- orthorhombic Co4 Hf2 Si4 Zr1 (Immm), neutral silicon on the cobalt site (SiCo), 33-atom simulation cell: PBEsol electronic density of states near the Fermi level (within about 0.4 eV) 0.556 states/eV per atom